Calculated properties

Compound  System  Functional  Remark  Core-level C 1s binding-energy shift (relative to C bonded to 2 H and 2 C in gaseous Si(nPr)(OMe)3) [eV]
am-SiO₂ with a surface OH concentration of 4.1 per nm²  C atom (in C4H11O2Si; bonded to 2 H and 2 C) of the adsorbed product of the step O-Si(nPr)(OMe)2* + H2O → O-Si(nPr)(OH)(OMe)* + MeOH (earlier: Si(nPr)(OMe)3 binds at O-H and loses OMe as MeOH), adsorption density 0.69 nm⁻²  PBEsol ΔSCF on r2SCAN+rVV10 geometries  not checked against measurements; one small patch, and a learned potential made the glass; the surface is metastable, as it has a lower form; the product may have lower forms  -0.59